Computed values

crystal  space group  case  theory  remark  result
YMn3Al4O12  Im-3  neutral Mn vacancy, Mn-rich  r2SCAN+U  -  energy of formation 8.72 eV
hexagonal GaN  -  carbon substitutional on gallium complexed with a cadmium substitutional on gallium  hybrid DFT (HSE06)  -  binding energy of the complex (($\mathrm{C_{Ga}}$-$\mathrm{Cd_{Ga}}$)$^{+1}$ from $\mathrm{C_{Ga}}^{+1}$ + $\mathrm{Cd_{Ga}}^{0}$, energy released on pairing) 1.48 eV; binding energy of the complex (($\mathrm{C_{Ga}}$-$\mathrm{Cd_{Ga}}$)$^{0}$ from $\mathrm{C_{Ga}}^{+1}$ + $\mathrm{Cd_{Ga}}^{-1}$, energy released on pairing) 1.01 eV
Ba$_{2}$ZnSi$_{2}$O$_{7}$  C2/c  manganese substitutional on zinc  r2SCAN with HSE06 band edges  further charges may be stable  ε(+1/+2) − E$_{v}$ 0.77 eV; E$_{c}$ − ε(+1/+2) 5.14 eV; ε(0/+1) − E$_{v}$ 2.23 eV; E$_{c}$ − ε(0/+1) 3.68 eV
La(CO3)F  P-62m  Ca on La's site  r2SCAN with HSE06 band edges  further charges may be stable; The perfect crystal gains by a distortion that a defect or a carrier set off in another calculation, so it is probably unstable at 0 K, and these numbers are for the undistorted form  number of unpaired electrons (q = 0) 1; number of unpaired electrons (q = -1) 0.00
(110) LaNi$_{2}$Al$_{3}$ surface  Cmcm  terminated by La over 2 Ni  DFT (r2SCAN)  -  workfunction 2.28 eV
(100) K$_{3}$H$_{5}$P$_{4}$O$_{14}$ surface  C2/c  terminated by half a plane of H over O, from the bulk band edges  hybrid DFT (HSE06)  -  CBM depth below vacuum 1.37 eV
(0001) La$_{2}$TeF$_{4}$ surface  R-3m  terminated by F over F and La, from the bulk band edges  hybrid DFT (HSE06)  -  ionization potential (IP) 4.21 eV
(110) ordered Sn$_{0.5}$Ge$_{0.5}$ surface  F-43m  terminated by SnGe over SnGe  DFT (r2SCAN)  -  Δz of surface Sn (positive away from the slab center) -0.48 Å; Δz of surface Ge (positive away from the slab center) 0.35 Å